Simulation summary

crystal & symmetry & system & functional & slip vector length [Å] \\
\hline
AlN & F-43m & slip by 1/6[11-2] on (111), in the glide set, beside an intrinsic fault, as in twinning & r2SCAN & 1.784 \\
ZnO & No. 186 & glide on (10-10) with slip vector 1/3[-12-10], short-spacing cut, adjacent atomic layers separated by 0.93 Å & r2SCAN & 3.236 \\